LaAl3Ge (001) surface in P4/mmm | DFT (PBE) | work function Φ 2.6 eV